Calculated properties

1. HF$_2$⁻ attack with Si–N bond breaking at the Si(OH)$_2$-NH site of a Si(OH)$_2$NH(SiH$_2$NH) ring cluster representing silicon nitride in aqueous medium, associative attack at 1 molar etchant, with 3 more water molecules included explicitly: LC-ωPBE-D3(BJ)/SMD//B3LYP-D4 (remark: this method missed its lab check; ωB97M-V's Si-N barriers are far below those from measured etch rates) Gibbs energy barrier at 25 °C (largest rise from the reactants or any minimum reached first) 44.1 kJ/mol, log10 of the Eyring rate per bond in s⁻¹ (25 °C, 1 mol/L of etchant) 5.1
2. aqueous cleavage of the B-O bond of B(OH)2-OSi(OH)3 (a cluster model of borosilicate glass) by OH⁻ with N(CH3)4⁺, associative route in 1 M pre-associated etchant with 3 extra explicit solvent waters: LC-ωPBE-D3(BJ)/SMD//B3LYP-D4 (remark: this method missed its lab check) Gibbs energy barrier at 25 °C (largest rise from the reactants or any minimum reached first) 38.1 kJ/mol, log10 of the Eyring rate per bond in s⁻¹ (25 °C, 1 mol/L of preassociated etchant) 6.1
3. aqueous reaction between HF and Si(OH)$_3$-CH$_2$SiH$_3$ (a cluster analogue of SiC or SiCO) that breaks the Si–C linkage, no further explicit waters, etchant at 1 mol/L, associative path: LC-ωPBE-D3(BJ)/SMD//B3LYP-D4 (remark: this method missed its lab check) Gibbs energy barrier at 25 °C (largest rise from the reactants or any minimum reached first) 157.7 kJ/mol, log10 of the Eyring rate per bond in s⁻¹ (25 °C, 1 mol/L of etchant) -14.8
4. Ge(SiH$_3$)$_3$-SiH$_3$ + H$_2$O$_2$ reaction in water (Ge–Si bond oxidation, cluster model of SiGe), 3 extra explicit waters, c(etchant) = 1 mol/L, oxidation in one step: PBE0-D3(BJ)/SMD//B3LYP-D4 (remark: this method missed its lab check; ωB97M-V's barriers for Ge and SiGe are far above those from measured etch rates) Gibbs energy barrier at 25 °C (largest rise from the reactants or any minimum reached first) 112.6 kJ/mol, log10 of the Eyring rate per bond in s⁻¹ (25 °C, 1 mol/L of etchant) -6.9
5. Si-N bond scission by aqueous H$_3$PO$_4$ in Si(NH$_2$)$_2$F-NHSiH$_3$ (a model cluster for Si3N4), 1 further explicit water, etchant at 1 mol/L, an alternative to the lowest path found, associative path: PBE0-D3(BJ)/SMD//B3LYP-D4 (remark: this method missed its lab check; ωB97M-V's Si-N barriers are far below those from measured etch rates) Gibbs energy barrier at 25 °C (largest rise from the reactants or any minimum reached first) 45.3 kJ/mol
6. aqueous Si(OH)F$_2$-H + H2O reaction (Si-H cleavage), 3 additional explicit water molecules, pure water, associative pathway, not the lowest one found: ωB97M-V/SMD//B3LYP-D4 (remark: this method missed its lab check) Gibbs energy barrier at 25 °C (largest rise from the reactants or any minimum reached first) 77.9 kJ/mol
7. silicon–bromine bond cleavage in SiH$_3$-Br by HF under aqueous conditions, adduct-free direct alternative to the lowest reaction path identified, at 1 M etchant with 3 more explicit waters: ωB97M-V/SMD//B3LYP-D4 (remark: this method missed its lab check) Gibbs energy barrier at 25 °C (largest rise from the reactants or any minimum reached first) 28.7 kJ/mol
8. the aqueous cleavage of the Si-O bond of Si(CH3)3-OSiH3 (a cluster model of a low-k organosilicate) by water, 3 further explicit waters, in pure water, direct path with no adduct: LC-ωPBE-D3(BJ)/SMD//B3LYP-D4 (remark: this method missed its lab check) Gibbs energy barrier at 25 °C (largest rise from the reactants or any minimum reached first) 151.3 kJ/mol, log10 of the Eyring rate per bond in s⁻¹ (25 °C, in pure water) -13.7
9. hydrolytic Si–N scission mediated by aqueous H$_3$PO$_4$ in a Si(NH$_2$)$_3$-NHSiH$_3$ cluster representing silicon nitride, associative attack at 1 molar etchant, with 3 more water molecules included explicitly: PBE0-D3(BJ)/SMD//B3LYP-D4 (remark: this method missed its lab check; probably overstates the barrier, as another protonated group would leave first; ωB97M-V's Si-N barriers are far below those from measured etch rates) Gibbs energy barrier at 25 °C (largest rise from the reactants or any minimum reached first, even off the path) 78.1 kJ/mol, log10 of the Eyring rate per bond in s⁻¹ (25 °C, 1 mol/L of etchant) -0.9
10. the aqueous cleavage of the Si-Si bond of SiH2(OH)-Si(SiH3)2GeH3 (a cluster model of SiGe) by HF, 3 further explicit waters, etchant at 1 mol/L, an alternative to the lowest path found, associative path: LC-ωPBE-D3(BJ)/SMD//B3LYP-D4 (remark: this method missed its lab check) Gibbs energy barrier at 25 °C (largest rise from the reactants or any minimum reached first) 85.3 kJ/mol
11. Si–O bond cleavage by HF in the low-k organosilicate cluster model Si(CH$_3$)(OH)$_2$-OSi(OH)$_3$ in aqueous solution, associative attack at 1 molar etchant, with 3 more water molecules included explicitly: PBE0-D3(BJ)/SMD//B3LYP-D4 (remark: this method missed its lab check) Gibbs energy barrier at 25 °C (largest rise from the reactants or any minimum reached first) 71.7 kJ/mol, log10 of the Eyring rate per bond in s⁻¹ (25 °C, 1 mol/L of etchant) 0.2
12. the aqueous cleavage of the Y-O bond of Y(OH)2(H2O)-OSi(OH)3 (a cluster model of a silicate of Y) by HF2⁻, 3 further explicit waters, etchant at 1 mol/L, an alternative to the lowest path found, a path on which the metal first binds the new group: PBE0-D3(BJ)/SMD//B3LYP-D4 (remark: this method missed its lab check; the metal has fewer neighbors than in many solids, so may react far more easily than its film; the metal may hold too few waters; ωB97M-V's barriers on metals are below measured ones; forms with a further bridge, which can be much lower, were left out) Gibbs energy barrier at 25 °C (largest rise from the reactants or any minimum reached first) 36.1 kJ/mol
13. rupture of the Si–O bond of Si(NHSiH$_3$)$_2$(OH)-OSiH$_3$ (a model cluster for silicon oxynitride) by a water molecule with the aid of H$_3$PO$_4$ in aqueous solution, associative attack at 1 molar etchant, with 3 more water molecules included explicitly: ωB97M-V/C-PCM//B3LYP-D4 (remark: this method missed its lab check) Gibbs energy barrier at 25 °C (largest rise from the reactants or any minimum reached first) 71.3 kJ/mol, log10 of the Eyring rate per bond in s⁻¹ (25 °C, 1 mol/L of etchant) 0.3
14. Si(OH)$_2$F–OSi(OH)$_3$ + H2O (aqueous Si–O cleavage assisted by NH$_3$, SiO$_2$ cluster model), associative attack at 1 molar etchant, with 3 more water molecules included explicitly: r²SCAN-D4/SMD//B3LYP-D4 (remark: this method missed its lab check) Gibbs energy barrier at 25 °C (largest rise from the reactants or any minimum reached first) 44.1 kJ/mol, log10 of the Eyring rate per bond in s⁻¹ (25 °C, 1 mol/L of etchant) 5.1
15. aqueous cleavage of the Si-O bond of Si(OH)2-O in the ring Si(OH)2O(Si(OH)2O)2 (a cluster model of strained SiO2) by F⁻, associative attack at 1 molar etchant, with 3 more water molecules included explicitly: ωB97M-V/SMD//B3LYP-D4 (remark: this method missed its lab check) Gibbs energy barrier at 25 °C (largest rise from the reactants or any minimum reached first) 50.3 kJ/mol, log10 of the Eyring rate per bond in s⁻¹ (25 °C, 1 mol/L of etchant) 4.0, log10 of the second-order Eyring rate constant per bond in L mol⁻¹ s⁻¹ (25 °C, dilute limit) 6.1
16. aqueous cleavage of the B-O bond of [B(OH)F2-OSiH3]⁻ (a cluster model of borosilicate glass) by HF, 3 extra explicit H2O, [etchant] = 1 M, dissociative mechanism: LC-ωPBE-D3(BJ)/SMD//B3LYP-D4 (remark: this method missed its lab check; rough, as its top isn't a saddle) Gibbs energy barrier at 25 °C (largest rise from the reactants or any minimum reached first) 79.7 kJ/mol, log10 of the Eyring rate per bond in s⁻¹ (25 °C, 1 mol/L of etchant) -1.2